crystal & symmetry & method & result \\
\hline
BaMg2O3 & Immm & HSE06 hybrid DFT & calculated band gap 4.71 eV \\
zirconium diphosphide (ZrP2) & P4/nmm & r2SCAN meta-GGA & electron occupation of the 4d subshell per zirconium atom 3.1; barycentre of the filled part of the Zr 4d band referenced to the Fermi energy -3.36 eV; electron occupation of the 3p subshell per phosphorus atom 3.5; barycentre of the filled part of the P 3p band referenced to the Fermi energy -3.58 eV \\